First-principles data

At the SevenNet-l3i5 (machine-learned potential) level, trigonal BaIrSiO6 (P312) shows an arithmetic mean of the Voigt and Reuss shear moduli of 41.80 GPa, a Young's modulus E in the Hill approximation of 110.4 GPa, an elastic constant C11 of 206.1 GPa, an elastic constant C12 of 108.2 GPa, an elastic constant C13 of 53.89 GPa and an elastic constant C33 of 126.7 GPa.

According to PET-OMat-S (machine-learned potential), Ba2Ga7Sn (P-4m2) has an arithmetic mean of the Voigt and Reuss shear moduli of 20.26 GPa, a Young's modulus E in the Hill approximation of 52.37 GPa, an elastic constant C11 of 57.55 GPa, an elastic constant C12 of 37.64 GPa, an elastic constant C13 of 31.50 GPa and an elastic constant C33 of 62.43 GPa.

According to MACE-MPA-0 (machine-learned potential), tetragonal K5PtCuO2 (P4/mmm) has an arithmetic mean of the Voigt and Reuss shear moduli of 11.09 GPa, a Young's modulus E in the Hill approximation of 27.87 GPa, an elastic constant C11 of 33.99 GPa, an elastic constant C12 of 6.23 GPa, an elastic constant C13 of 9.33 GPa and an elastic constant C33 of 61.03 GPa.

At the EAM (force field) level, tetragonal MoAg4 (I4/m) shows an arithmetic mean of the Voigt and Reuss shear moduli of 32.82 GPa, a Young's modulus E in the Hill approximation of 89.05 GPa, an elastic constant C11 of 139.3 GPa, an elastic constant C12 of 81.78 GPa, an elastic constant C13 of 91.27 GPa and an elastic constant C33 of 125.2 GPa.